First-principles data

Crystal	Case	Method	Result
CuAu-type In0.5Ga0.5As	O-on-As substitution (OAs), In and Ga in alternate (001) planes (the real alloy is mostly random), charge +1, Cs symmetry, local vibrational mode: the 2nd highest of 2	r2SCAN meta-GGA	harmonic ¹⁶O → ¹⁸O isotope shift for the defect O atom -20.8 cm^-1
4H-SiC	As–O defect pair (As_Si–O_i), 4H polytype, charge +1, C1 symmetry, local vibrational mode: the only one, an asymmetric C-O-Si stretch	r2SCAN meta-GGA	harmonic ¹⁶O → ¹⁸O isotope shift for the defect O atom -44.0 cm^-1; change in harmonic vibrational frequency when carbon-13 replaces one carbon-12 atom 1.38 Å from the defect's oxygen -17.0 cm^-1